DFT results

We ran DFT-LDA on Na2S (P63/mmc) and found that its total energy with respect to the Fm-3m structure is 83.28 meV atom⁻¹. When ScGe2SbTe5 (P3m1) (ε_[11-20] = +1%, uniaxial) is calculated with GW (G0W0@PBE) (remark: doubtful: the k-points may have missed a band edge, or a crossing of bands), the computed band gap is 0.55 eV. When PbSi3Ge4 (P3m1) ((0001)-plane biaxial strain: -4.5%) is calculated with GGA-PBEsol (remark: doubtful), the E_strained − E_unstrained is 42.87 meV atom⁻¹. We ran r²SCAN on SrSb2Ta2O9 (I4/mmm) (external pressure of 4 GPa) and found that its atomic volume is 12.6 Å^3/atom.